DFT results

scalar-relativistic LDA predicts that an isolated pair of neutral S and W atoms (lowest electronic state found, relative to the separate atoms) (remark: not checked against measurements; lacks spin-orbit coupling, which matters here) has a V(r = 0.9 Å) of 194.7 eV, a V(r = 1 Å) of 120.0 eV, a V(r = 1.1 Å) of 75.28 eV, a V(r = 1.2 Å) of 46.97 eV, a V(r = 1.3 Å) of 27.35 eV and a V(r = 1.4 Å) of 14.44 eV.